Simulation summary

Crystal & Space group & System & Functional & Remark & Result \\
\hline
potassium sodium indium bromide (K$_2$NaInBr$_4$) & P2/m & point defect V$_{K}$[0] (site 2 of 2), simulation box of 32 atoms & DFT (LDA) & doubtful: the moment doesn't fit the electron count, so bands are partly filled on this k-mesh & net spin moment of the cell 0.718 μB; largest spin moment on one atom 0.063 μB \\
Cu-In-Sn-Bi compound Cu$_4$In$_2$SnBi & Pmm2 & - & DFT-r2SCAN & - & mean distance from In to its 6 nearest neighbours 2.718 Å \\
MnO$_{14}$Sn$_2$Sr$_6$Ti & Amm2 & - & r²SCAN+rVV10 & - & net moment 0.12 μB/atom \\
Ca4BiTe2Br & I4/mmm & As substituting for Bi, 1 in 5 & vdW-DF3-opt2 & doubtful: it includes the strain energy of another functional's geometry & substitution energy -0.91 eV \\
HfNi2Si2 & I4/mmm & - & DFT (LDA) & - & density of states within about 0.4 eV of the Fermi level 0.539 states/eV per atom \\
Sr-Au-In compound Sr$_2$AuIn$_3$ & Cm & - & PET-OMat-S (machine-learned potential) & - & shear modulus (Hill average) 18.92 GPa; Young's modulus (Hill average) 48.92 GPa; Poisson's ratio (Hill average) 0.293; longitudinal speed of sound in a polycrystal 3.070 km/s; transverse speed of sound in a polycrystal 1.661 km/s; elastic Debye temperature 179.8 K \\
silver mercury aluminum sulfide (AgHg$_2$AlS$_4$) & I-42m & (100)-oriented surface, 14.4 Å slab & DFT-r2SCAN & - & electron affinity 5.19 eV \\
indium gallium aluminum arsenide (InGa$_2$AlAs$_4$) & Pmm2 & point defect Fe$_{Ga}$ (site 1 of 2), 1 out of 8 & DFT-r2SCAN & - & substitution energy 1.59 eV \\
Ta-W-Mo compound Ta$_3$WMo & C2/m & - & DFT-r2SCAN & - & lattice constant a 13.30 Å; lattice constant b 4.566 Å; lattice constant c 5.651 Å; density 16.07 g/cm³; mean distance to the nearest neighbour 2.727 Å; β of the conventional cell 97.88 ° \\
KRhSe2 & R3m & Mn substituting for Rh, 25% Mn & DFT-HSE06 & - & calculated widest gap near the Fermi level 0.619 eV; calculated gap between filled and empty levels 0.000 eV; net spin moment of the cell 4 μB; largest spin moment on one atom 4.234 μB \\
A15 Mo3Ge & Pm-3n & - & DFT-PBEsol & - & density of states within about 0.4 eV of the Fermi level 0.500 states/eV per atom \\
lanthanum iron aluminum carbide (La$_2$Fe$_2$Al$_2$C) & C2/m & (010)-oriented surface, 4.2 Å slab & DFT-PBEsol & - & work function 3.56 eV \\